At the vdW-DF level, a (110) slab of NbVO$_{4}$ (C2/m) (film 11.0 angstroms in thickness) shows an ionisation energy of 4.53 eV. At the r²SCAN+SOC level, a (100) slab of WYN$_{3}$ (Ama2) (film 7.5 angstroms in thickness) shows an ionisation energy of 4.62 eV. According to GGA-PBEsol, Fe substituting for Cu in a sheet of Cu2CrS4 (1 in 8) has an ionisation energy of 5.26 eV. At the PBE0@PBE level, a (001) slab of HgKS (C2/m) (film 14.2 angstroms in thickness) shows an ionisation energy of 3.85 eV. According to r²SCAN, a (110) slab of Ga$_{2}$MgGeO$_{6}$ (C2/c) (film 12.9 angstroms in thickness) has an ionisation energy of 7.66 eV. According to HSE12, a sheet of PbI$_{2}$ (P3m1) (4L) has an ionisation energy of 6.84 eV. At the SOGGA level, a (100) slab of Ag$_{3}$PTe$_{4}$ (Pmn2$_{1}$) (film 8.6 angstroms in thickness) shows an ionisation energy of 4.49 eV. According to DFT-LDA, a (010) slab of LiRbO (Pnma) (film 8.7 angstroms in thickness) has an ionisation energy of 3.04 eV.